DFT results

When diffusion of the Si vacancy along the (110) twin boundary in MnP-type NiSi is calculated with r2SCAN (remark: not checked against measurements), the ΔEm ([001]) is 0.68 eV, the ΔEm ([1-10]) is 0.68 eV, the lowest activation energy for migration along the boundary minus that in the bulk is -0.28 eV and the migration barrier in the easiest direction minus the bulk's, plus the segregation energy is -0.92 eV.
When the H2O/2OH defect from one additional water molecule in amorphous In-Ga-Zn-O (cation composition 3:1:1) (at a site beside a void where it rests at charge 0 as two hydroxyls, with O bonded to Zn at 2.05 Å, In at 2.10 Å, In at 2.53 Å, and O bonded to In at 2.19 Å, In at 2.22 Å, In at 2.33 Å) is calculated with r2SCAN (remark: a learned potential made the glass; not checked against measurements, and a related check on crystals missed; one site in one model), the dissociation energy ΔE_diss (intact molecule → two hydroxyls) is -0.43 eV.
When Si-Si oxidation in the SiH2(OH)-Si(OH)3 silicon cluster model by H2O2(aq) (3 additional explicit water molecules, 1 M etchant, stepwise oxidation) is calculated with ωB97M-V/C-PCM//B3LYP-D4 (remark: this method missed its lab check; in ωB97M-V/SMD it lies below a neighboring minimum, so is no barrier from that side), the free energy of TS1 with respect to the isolated reactants at 25 °C (Si–O formation with 2 H transfers) is 80.6 kJ mol⁻¹.
When the V_{N} defect in beta-Si3N4 (N site, CN = 3 (Si), d_avg = 1.73 Å, M = 0 μB (q = +1), 1 μB (q = 0)) is calculated with HSE06 + one-dimensional multiphonon theory (remark: the carrier changes its orbital on the way; from an extrapolated curve; other routes probably dominate; such values missed their lab check badly, and real capture can be far faster), the direct MPE electron capture cross section at 300 K (initial charge +1) is 1.7e-21 cm², the direct MPE electron capture cross section at 150 K (initial charge +1) is 4.7e-22 cm², the direct MPE electron capture cross section at 450 K (initial charge +1) is 8e-21 cm², the electron capture coefficient Cn at 300 K by direct multiphonon capture, initial charge state +1 is 2.3e-14 cm³/s and the local Arrhenius activation energy of the electron-capture cross-section σn at about 300 K, trap charge +1 before capture is 0.08 eV.
When the F⁻ + OsOF⁺ ion-pair channel of gas-phase OsOF2 under electron impact is calculated with CCSD(T)//ωB97X-D3(BJ) (remark: not checked against measurements; some of this molecule's thresholds have a large triples correction; a ground state's spin is unsure), the thermodynamic energy threshold E_thr at 0 K is 10.96 eV.
We ran DD-RSH-CAM on Cu on B's site in cubic BAs [F-43m] (remark: this method missed its lab check on levels) and found that its emission FWHM at 300 K for electron capture in charge state 0 is 0.25 eV.
We ran r²SCAN on HSE06 geometries on Zr_{Si}-V_{O} in quartz (SiO2) [P3_221, trigonal] (charge +1, spin 1/2, about C1 symmetry, nucleus: Zr with 3 O at 1.89 Å, part of the defect, 3.03 Å from the atom with the most spin) (remark: this charge is never the stable one) and found that its CQ(⁹¹Zr) is -38.5 MHz and its integrated spin magnetization in the atom's Voronoi volume is 0.279 electrons.
When an O atom (bonded to 2 In and 2 Zn; 3.37 Å from the defect) at interstitial H (charge -1; as a hydroxyl; nearest metals Zn at 2.3 Å, Zn at 2.4 Å, In at 2.7 Å, In at 2.7 Å and In at 3.1 Å) in non-crystalline In–Ga–Zn oxide with [In]:[Ga]:[Zn] = 5:1:6 is calculated with LAK on r²SCAN geometries (remark: such values missed their lab check; a learned potential made the glass; metals trap two of the electrons, and in HSE06 such forms are almost never as stable as charge +1; includes a lasting rearrangement of the glass), the ¹⁷O quadrupolar coupling constant C_Q is -1.46 MHz.
We ran CCSD(T)//ωB97X-D3(BJ) on dissociative ionization of gaseous CHBr2 into CBr2 + H⁺ + 2 e⁻ by electron impact (remark: not checked against measurements) and found that its thermodynamic energy threshold E_thr at 0 K is 17.27 eV.
When an O atom (bonded to 2 In, 1 Ga and 1 Zn; 2.66 Å from the defect) at interstitial H (charge -1; as H on metal; nearest metals Ga at 1.7 Å, Ga at 1.8 Å, In at 2.7 Å, Zn at 3.0 Å and Ga at 3.3 Å) in non-crystalline In–Ga–Zn oxide with [In]:[Ga]:[Zn] = 2:1:2 is calculated with LAK on r²SCAN geometries (remark: such values missed their lab check; a learned potential made the glass; usually not the lowest form at this charge), the ¹⁷O quadrupolar coupling constant C_Q is -2.40 MHz.
When the gas-phase dissociation IrCp(PH3) → Ir(PH3) + Cp is calculated with r²SCAN-D4//ωB97X-D3(BJ) (remark: not checked against measurements), the bond dissociation energy at 0 K is 3.27 eV.
When the (211) facet of VAl3 [I4/mmm, tetragonal] (outer planes as cut: Al/V/Al/Al at depths of 0.0/0.4/0.8/1.2 Å, axes: 3.8 × 3.8 × 8.3 Å) is calculated with optB88-vdW//rev-vdW-DF2 (remark: not checked against measurements), the workfunction is 4.19 eV.
When the La(SiH3)2 + SiH3 dissociation channel of the isolated La(SiH3)3 molecule is calculated with CCSD(T)//ωB97X-D3(BJ) (remark: not checked against measurements), the bond dissociation energy at 0 K is 2.32 eV.
We ran HSE06 on Pt-site Co in free-standing 1T-PtS2 single layer (remark: the defect holds the carrier little better than the perfect sheet does; such values missed their lab check) and found that its (+1/0) charge transition level above the VBM is -0.29 eV, its (+1/0) charge transition level below the CBM is 2.98 eV and its charge-state transition energy E(+1/0) on the absolute vacuum scale is -7.30 eV.
When h-BN-like Ga0.75Sc0.25N with 16.7% In substitution on the cation sublattice, layers constrained to be planar (no applied stress, one SQS realization with cell contents Ga28Sc12In8N48) is calculated with PBEsol (remark: not checked against measurements), the unit-cell parameter a is 3.483 angstrom and the unit-cell dimension along the c axis is 4.635 angstrom.
When a 5-atom In cluster on monolayer h-BN (unreacted with the surface) is calculated with rev-vdW-DF2 (remark: the same calculation in r2SCAN+rVV10 missed its lab check), the energy of the heaped or upright form less the flat-lying form is 0.03 eV.
When the reaction WO2F* → WOF* + O* on W(110) is calculated with optB88-vdW//rev-vdW-DF2 (remark: the same calculation in rev-vdW-DF2 missed its lab check), the energy barrier for the surface reaction from the adsorbed initial state is 0.08 eV.
When a Cl atom (bonded to Si and Co of the surface) of reacted TaCl5 (split into Cl3Ta (on Co and Si), Cl (on Si) and Cl (on Co and Si)) on bare CoSi2(111), ending in a Si-Co-Si trilayer (coverage 0.91 per nm²) is calculated with RPBE ΔSCF on r²SCAN+rVV10 geometries (remark: not checked against measurements; other products may be lower), the core-level shift (CLS) of Cl 2p3/2, after addition of the surface's pre-adsorption work function, with respect to the mean over the distinct Cl atoms bound to Ta in the free TaCl5 molecule is -2.05 eV.
When AlCl2F* on γ-TiAl(110) with Al termination is calculated with r²SCAN+rVV10//rev-vdW-DF2 (remark: the same calculation in rev-vdW-DF2 missed its lab check on binding energies; the slab's lower magnetic state isn't used), the Gibbs free energy change on adsorption (harmonic) at 200 °C and 10 Pa is -1.00 eV, the Gibbs free energy change on adsorption (harmonic) at 300 °C and 10 Pa is -0.74 eV and the Gibbs free energy change on adsorption (harmonic) at 400 °C and 10 Pa is -0.48 eV.
We ran r²SCAN+rVV10 on rutile TiO2 with 1 Y_Ti and 1 H_i per 8-f.u. cell (lowest in energy of the arrangements tried, relaxed to σij = 0, P1 space group, indexed on the ideal rutile cell with a ≤ b) (remark: not checked against measurements) and found that its cell parameter a is 4.634 angstrom, its b is 4.754 angstrom, its length of lattice vector c is 3.027 angstrom, its V/Z is 33.30 Å3 and its max. cell-angle deviation from 90° is 3.1 deg.
When the loss of one I atom from adsorbed MoO2I2 to the Mo(110) surface, leaving MoO2I* and I* is calculated with rev-vdW-DF2 (remark: it probably has a faster way to split), the Mo-I separation at the saddle point for the dissociating bond is 3.85 angstrom, the abs(ν_imag) at the TS, rigid slab is 38 1/cm, the q_Bader(ads) at the TS is -2.40 e and the zero-point vibrational energy correction to the forward reaction barrier is -0.02 eV.
We ran PBEsol (partly with r²SCAN force constants) + T-matrix and Boltzmann transport on the B_{Sn} defect in rutile SnO2 (defect charge -1, off-center B resembling an interstitial next to a vacancy, scattering by free carriers excluded, 1e20 defects per cm³, at 300 K within the RTA) (remark: the same calculation in r2SCAN missed its lab check on dopants that give free carriers; the defect's scattering is probably a little low) and found that its vibrational frequency below which modes carry 50% of the phonon heat flux is 2.2 THz and its mean free path below which phonons carry 50% of the heat is 54 nm.
When the gas-phase addition of NH3 to WOCl4 to form W(NH2)(OH)Cl4 is calculated with transition-state theory with Eckart tunneling on r²SCAN-D4//ωB97X-D3(BJ) (remark: not checked against measurements; may be far slower at low pressure), the decadic logarithm of the reaction rate constant in cm³ per molecule per second at 100 °C in the high-pressure limit is -28.8, the decadic logarithm of the reaction rate constant in cm³ per molecule per second at 200 °C in the high-pressure limit is -25.6, the decadic logarithm of the reaction rate constant in cm³ per molecule per second at 300 °C in the high-pressure limit is -23.4 and the decadic logarithm of the reaction rate constant in cm³ per molecule per second at 400 °C in the high-pressure limit is -21.8.
We ran HSE06 on the Zn_{i} defect in zinc-blende InAs (chemical potentials referenced to the elemental phases) (remark: a lower state may be missing; not checked against measurements) and found that its midgap formation energy is 0.61 eV, its most stable charge state with the Fermi level at midgap is 2 e and its formation energy at the VBM for charge state +2 is 0.19 eV.
We ran TASK on r²SCAN geometries on heavily aluminum-doped 3C-SiC (F-43m, doping concentration 1.8×10²¹ cm⁻³, 3.7% Si-site substitution) (non-SOC calculation, ordered array of neutral impurities, host at its undoped r2SCAN lattice constants) (remark: not checked against measurements) and found that its distance of EF below the VB edge (undoped host, equal number of holes, jellium countercharge) is 0.187 eV.
When a vacuum-separated Hf0.5Zr0.5O2 (-111) slab containing 6 cation layers and constructed from the monoclinic structure (space group P21/c) (Hf and Zr in alternate planes, bare, doped with 1 Si for Hf per 44 Å² cell, dopants in the outermost cation layer) is calculated with PBEsol on r²SCAN+rVV10 geometries (remark: not checked against measurements), the energy of solution of silicon from α-cristobalite, releasing monoclinic HfO2 is 0.922 eV per Si and the Δ(E_vac,near − E_vac,far) on doping (faces near to and far from the dopants) is 0.68 eV.
We ran r²SCAN-D4//ωB97X-D3(BJ) on the gas-phase dissociation InH2(OSiMe3) → InH(OSiMe3) + H (remark: not checked against measurements) and found that its bond dissociation energy at 0 K is 2.78 eV.
When a surface O atom (bonded to Hf, and to Hf of the adsorbate; level with the adsorbate-free surface's top heavy atom) beside the adsorbed product of the step O-H* + O-HfBr3* → (O)2HfBr2* + HBr (earlier: HfBr4 binds at O-H and loses Br as HBr) on hydroxylated m-HfO2(-111) slab with 2.3 singly coordinated and 2.3 bridge-bonded OH groups per nm² of surface (adsorbed at an areal density of 0.76/nm²) is calculated with PBEsol ΔSCF on r²SCAN+rVV10 geometries (remark: its lab check passed, but had no case like this; the product may have lower forms), the binding energy Eb of the oxygen 1s level with respect to the vacuum level of the surface without adsorbates (calibrated to one measured line) is 534.77 eV and the O 1s chemical shift referenced to the substrate's own O 1s line is -0.58 eV.
When the 180° DW on (10-10) in wurtzite-type Al0.926Ca0.037Si0.037N (zigzag-type IDB*, one random solid-solution snapshot, N = 216 sites) is calculated with HSE06 on r²SCAN+rVV10 geometries (remark: not checked against measurements), the EDW is 224 mJ/m² and the mean domain-wall motion barrier (rigid planar wall, one step) is 538 mJ/m².
When gaseous SiH2ClI (name: chloroiodosilane) is calculated with PBE0-D3(BJ)//ωB97X-D3(BJ), the VIE is 9.86 eV and the adiabatic IP is 9.64 eV.
When polar orthorhombic (Pca21) Hf0.5Zr0.5O2 with Gd on 6.25% of the cation sites and compensating vacancies on 1.56% of the O sites ((001)-oriented film at -2% biaxial strain, single Hf15Zr15Gd2O63 special quasirandom structure) is calculated with LDA (remark: not checked against measurements), the one third of the trace of the static dielectric tensor at fixed strain is 22.1, the ε⊥ (static, normal to the film plane, fixed strain) is 24.6, the ⟨ε∞⟩ is 5.28, the εaa(0) at fixed strain, a being the long axis is 18.9, the εb at fixed strain (static) is 22.9 and the clamped static relative permittivity along the polar axis c is 24.6.
We ran RPBE at r²SCAN's lattice on C_{i}-H_{i} in diamond cubic Si (Cs geometry, charge q = +1) and found that its C-H bond distance at the defect in the 64-site cell with one k-point is 1.105 angstrom.